Simulation summary

MgO in No. 225, pair made of a magnesium monovacancy and oxygen-site nitrogen, charge 0, spin 1/2, about Cs symmetry, nucleus: Mg with 5 O at 2.01 to 2.09 Å, 2.82 Å from the atom with the most spin | DD-PBE0 on HSE06 geometries (remark: this charge is never the stable one; the isotropic part lacks core polarization) | isotropic ²⁵Mg hyperfine coupling a -0.03 MHz | axial ²⁵Mg hyperfine coupling b (A∥ = a + 2b) -0.28 MHz